{"compound": "O vacancy with added H and OH near the interface of GeO2 on Ge(001)", "system": "0.4 Å into the amorphous GeO2 from interface 1", "method": "HSE06", "remark": "one site in one model; this method missed its lab check", "isotropic Ge-73 hyperfine coupling of the atom with the most spin (charge state +1) [MHz]": -144.4}
{"compound": "amorphous In-Zn oxide (In:Zn = 1:2)", "system": "O atom (bonded to 2 In and 2 Zn; 3.01 Å from the defect) at an O vacancy holding one H (charge +1; as H on metal; the missing O was bonded to 3 Zn; nearest metals Zn at 1.7 Å, Zn at 1.8 Å, Zn at 2.7 Å, Zn at 2.9 Å and Zn at 3.2 Å)", "method": "r2SCAN", "remark": "such values missed their lab check; a learned potential made the glass", "quadrupole coupling C_Q of ¹⁷O [MHz]": 2.38, "field-gradient asymmetry η": 0.56}
{"compound": "Si on C's site near the interface of SiO2 on 4H-SiC(11-20)", "system": "2.0 Å into the 4H-SiC from interface 1, at a site bonded to 4 Si", "method": "HSE06", "remark": "one site in one model", "net spin moment (charge state 0) [μB]": 0.00, "length of the Si atom's shortest bond, to C (charge state 0) [Å]": 2.048, "intrinsic atomic orbital (IAO) charge of the Si atom (charge state 0) [e]": 0.08}
{"compound": "monoclinic hafnium oxide", "space_group": "#14", "system": "aluminum at the hafnium position paired with aluminum at the hafnium position (Al_Hf–Al_Hf), charge -1, spin 1/2, about C1 symmetry, nucleus: O with 1 Al at 1.92 Å and 1 Hf at 2.18 Å, with the most spin", "method": "HSE06", "remark": "this charge is never the stable one", "net p spin on the atom (in its PAW sphere) [electrons]": 0.619}
{"compound": "tantalum", "space_group": "#229", "system": "Zn substituting for Ta at the unstable stacking fault for 1/2[1-11] slip on (110)", "method": "RPBE on r2SCAN geometries", "remark": "not checked against measurements", "segregation energy (on the site nearest the fault plane, negative if bound) [eV]": -0.116}
{"compound": "clean rutile SnO2(110)", "system": "Mo atom (in F5Mo; bonded to 5 F, and to O of the surface) of reacted MoF6 (split into F5Mo (on O and Sn) and F (on Sn)), coverage 0.78 per nm²", "method": "r2SCAN on r2SCAN+rVV10 geometries", "remark": "other products may be lower; less sure, as electrons probably drifted into a level that the hole pulls down", "Bader charge of Mo (with the core hole, counting its charge) [e]": 2.74, "adsorbate's gain of Bader electrons with the core hole (which overstates the charge transfer)": 0.87}
{"compound": "one Nb atom on free-standing monolayer 1T-TiS2 with one S vacancy in the upper face", "system": "where it lands from below", "method": "r2SCAN+rVV10", "remark": "this method missed its lab check", "height above the sheet's mid-plane [Å]": -2.05}
{"compound": "a single Ir adatom on Al(111) under 3% of biaxial compression", "method": "r2SCAN+rVV10", "remark": "not checked against measurements", "hopping diffusion barrier in the easiest direction [eV]": 0.255, "barrier for exchange with a surface atom [eV]": 0.502}
{"compound": "the gas-phase oxidative addition Ru(cymene) + HF → RuH(cymene)F", "system": "cymene: p-cymene", "method": "ωB97X-D3(BJ)", "F-H distance (reacting bond in the second reactant) [Å]": 0.93, "F-H Mayer bond order (reacting bond in the second reactant)": 0.97, "Hirshfeld charge on the F in the second reactant [e]": -0.22}
{"compound": "monolayer of MoS2, then modified (S replaced by 2 O: 2.9 per nm²)", "system": "recoil ejection of O from the surface, kick along the outward normal to the O atom, which has 1 O-Mo bond to the surface and is outermost, 1.40 nm² cell at 0 K", "method": "RPBE on r2SCAN geometries", "remark": "not checked against measurements", "frozen-atom removal energy (to take neutral O far away with every atom frozen) [eV]": 6.40}
{"compound": "C_O + F near the interface of amorphous SiO2 on amorphous InGaZnO4", "system": "1.7 Å into the amorphous InGaZnO4 from interface 1", "method": "TASK", "remark": "one site in one model; a metastable level in HSE06; includes a wider rearrangement of the stack; the same calculation in HSE06 missed its lab check", "transition level above valence band of amorphous InGaZnO4 (+2/+1) [eV]": 1.29}
{"compound": "tetragonal P42/nmc HfO2 with La substituting 12.5% of the cation sites and charge-compensating vacancies on 3.12% of the O sites", "system": "clamped to the polar phase's (111) plane at 0% biaxial strain, in its own lowest orientation, one quasi-random Hf28La4O62 cell", "method": "HSE06 on r2SCAN+rVV10 geometries", "remark": "not checked against measurements; the tetragonal cell is distorted, and is tetragonal only on average; nearer to cubic than to tetragonal", "highest filled level relative to the polar Pca21 film's (aligned at the anions) [eV]": -0.05, "lowest empty level relative to the polar Pca21 film's (aligned at the anions) [eV]": 0.01}
{"compound": "clean (111) surface of Cu2O", "system": "Si atom (in C6H16NSi; bonded to 2 H and N, and to O and Cu of the surface) of reacted SiH3(NiPr2) (split into C6H16NSi (on Cu and O) and H (on Cu)), coverage 0.81 per nm²", "method": "PBEsol ΔSCF on r2SCAN+rVV10 geometries", "remark": "not checked against measurements; another termination may be more stable; the surface is metastable, as it has a lower form; includes a rearrangement of the slab; other products may be lower", "core-level Si 2p3/2 binding-energy shift (relative to Si bonded to 3 H and N in gaseous SiH3(NiPr2)) [eV]": 0.26}
{"compound": "amorphous In-Ga oxide (In:Ga = 2:1)", "system": "O atom (neighbours Ga at 1.95 Å (which has 4 O), In at 2.23 Å (6 O), In at 2.24 Å (5 O), In at 2.35 Å (6 O); 2.42 Å from the defect) at an O vacancy (charge 0; the missing O was bonded to 2 In and 1 Ga; nearest metals In at 1.9 Å, In at 2.1 Å, Ga at 2.2 Å, In at 3.6 Å and In at 3.6 Å)", "method": "HSE06 ΔSCF on r2SCAN geometries", "remark": "not checked against measurements; a learned potential made the glass; it may ionize in a larger cell", "core-level O 1s binding-energy shift (relative to its element's mean in the defect-free film) [eV]": 0.08}
{"compound": "Si2N2O", "space_group": "Cmc21", "system": "Al on Si's site next to Al on Si's site, charge -1, spin 1/2, about C1 symmetry, nucleus: N with 1 Si at 1.73 Å and 2 Al at 1.87 to 1.88 Å, with the most spin", "method": "HSE06", "isotropic ¹⁴N hyperfine coupling a [MHz]": 22.8, "axial ¹⁴N hyperfine coupling b (A∥ = a + 2b) [MHz]": 38.4, "quadrupole coupling eQVzz/h of ¹⁴N [MHz]": 5.60, "field-gradient asymmetry η": 0.31, "net spin on the atom (in its Voronoi cell) [electrons]": 0.840, "net s spin on the atom (in its PAW sphere) [electrons]": 0.019}
{"compound": "wurtzite AlN", "space_group": "P63mc", "system": "Zr on Al's site next to a vacancy of N, charge -2, atom: N with 3 Al at 1.85 to 1.88 Å and 1 Zr at 2.22 Å, 2.2 Å from the defect", "method": "HSE06 ΔSCF on r2SCAN geometries", "remark": "such values missed their lab check", "core-level N 1s binding-energy shift (relative to the perfect crystal) [eV]": -1.40}
{"compound": "an O vacancy holding one H in amorphous Ga-Zn oxide (Ga:Zn = 2:1)", "system": "mean over sites", "method": "DD-PBE0 + transition-state theory with r2SCAN prefactors", "remark": "a learned potential made the glass; not checked against measurements", "log10 of the lowest-barrier hop's rate per second (charge +1, H moves among the metals, at 100 °C)": -12.7, "log10 of the lowest-barrier hop's rate per second (charge +1, H moves among the metals, at 400 °C)": -1.1}
{"compound": "ruthenium", "space_group": "#194", "system": "atomic Br adsorbate on the (0001)-oriented surface, unreconstructed, with the A step (close-packed, with a square microfacet), on the vicinal (01-19) surface with terraces 10.5 Å wide on average, between A and B steps in turn, one Br per 8.1 Å of step, with Br at the step, in an fcc hollow, bonded to 1 Ru of the step's edge and 2 Ru of the terrace", "method": "PBEsol", "remark": "not checked against measurements; on a coarse k-mesh; may be a saddle", "energy above its best site at the step [eV]": 0.20}
{"compound": "bare NiAl(110)", "system": "ordered monolayer of the carboxylic acid C13H23F3O2 (R-COOH → RCOO* + ½ H2, R = 12,12,12-trifluorododecyl), 4.33 molecules per nm², 1 per cell", "method": "r2SCAN+rVV10 on rev-vdW-DF2 geometries", "remark": "not checked against measurements", "reaction energy per molecule (from the uncoated surface and the gas, negative if favourable) [eV]": -2.52, "work function of the uncoated surface [eV]": 4.90}
{"compound": "copper dialuminide", "space_group": "#140", "system": "C16 structure, in tension along [100], other stresses relaxed", "method": "r2SCAN", "transverse strain (along [010], at 1% tensile strain) [%]": -0.3, "transverse strain (along [010], at 2.5% tensile strain) [%]": -0.7, "transverse strain (along [010], at 5% tensile strain) [%]": -1.6, "transverse strain (along [010], at 7.5% tensile strain) [%]": -2.5, "transverse strain (along [010], at 8.1% tensile strain) [%]": -2.9, "transverse strain (along [010], at 8.8% tensile strain) [%]": -3.4}
{"compound": "alpha-alumina", "system": "magnesium at the aluminum position paired with carbon at the aluminum position (Mg_Al–C_Al), charge +1, spin 1/2, about C1 symmetry, nucleus: Al with 6 O at 1.82 to 1.99 Å, 1.82 Å from the atom with the most spin", "method": "HSE06", "quadrupole coupling eQVzz/h of ²⁷Al [MHz]": -3.42, "field-gradient asymmetry η": 0.79, "net spin on the atom (in its Voronoi cell) [electrons]": -0.007, "net s spin on the atom (in its PAW sphere) [electrons]": -0.003, "net p spin on the atom (in its PAW sphere) [electrons]": -0.006, "net d spin on the atom (in its PAW sphere) [electrons]": -0.001}
{"compound": "Ge(100)-(2×1)-H with singly H-terminated dimer atoms", "system": "reaction Ge-H* + SiCl4 → Ge-Cl* + SiHCl3 (ligand's swap with surface hydrogen), 1.28 nm² cell", "method": "ωB97M-V//r2SCAN+rVV10 with a CCSD(T) cluster correction", "remark": "not checked against measurements", "adsorption energy before reaction (negative if bound) [eV]": -0.43, "reaction energy (from the separated reactants to the separated products) [eV]": 0.10, "reaction energy (from the separated reactants to the adsorbed products, before desorption) [eV]": -0.27, "desorption energy of the gaseous product [eV]": 0.37}
{"compound": "VN", "space_group": "P-6m2", "system": "Zr on V's site", "method": "RPBE on r2SCAN geometries", "remark": "not checked against measurements", "solution energy (against bulk Zr and bulk V) [eV]": 1.12}
{"compound": "bare MgO(100)", "system": "N atom (in a molecule with no bond to the surface; bonded to H and 2 Si) of intact adsorbed SiMe3(NHSiMe3), coverage 0.71 per nm²", "method": "r2SCAN ΔSCF on r2SCAN+rVV10 geometries", "remark": "its lab check passed, but had no case like this", "core-level N 1s binding energy (from the vacuum level of the adsorbate-free surface, calibrated to one measured line) [eV]": 402.70}